DFT results

1. HfZrCoSi2 (I-4m2), (100) surface, 5.7 Å film: DFT (PBEsol) density of states within about 0.2 eV of the Fermi energy 0.907 states/eV per atom, maximum local spin moment 0.000 μ_B